| formula | system | theory | result |
|---|---|---|---|
| protolytic elimination of HF from PtF6 + HBr to form PtBrF5 in the gas phase | - | ωB97X-D3(BJ) | d(Pt-F) for the reacting bond of reactant 1 1.82 Å; MBO(Pt–F) for the reacting bond in the first reactant 0.93; Pt partial charge in the first reactant (Hirshfeld scheme) 1.05 e; reacting H-Br bond distance in reactant 2 1.42 Å; BO_Mayer(H–Br) of the reacting bond in reactant 2 0.99 |
| pre-reaction complex of the gas-phase ligand exchange PtF6 + Al(CH3)2Cl → PtClF5 + Al(CH3)2F | triplet | ωB97X-D3(BJ) | Pt–F distance (bond broken in the reaction) 2.02 Å; Pt-F Mayer bond order (bond broken by the reaction) 0.39; Al–Cl distance (bond broken in the reaction) 2.10 Å; Al-Cl Mayer bond order (bond broken by the reaction) 1.20; r_Pt–Cl (bond formed during the reaction) 4.25 Å; bond order (Mayer) of the Pt–Cl bond formed on going from reactants to products 0.00 |